First-principles data

Within r2SCAN, hexagonal LaRh₆AlGe₃ (P6̄m2) is found to have a volume of 15.7 Å³ per atom.
trigonal Pb₂(BO₃)Br (P321) was studied in r²SCAN+rVV10, where its mean electron effective mass equals 0.89 electron masses.
SrHI (P4/nmm) was studied in vdW-DF3-opt2, where its formation energy equals -1.26 eV per atom.
cubic BaSrPdHg(110) surface (F4̄3m) was studied in r²SCAN+rVV10, where its surface energy equals 0.59 J/m².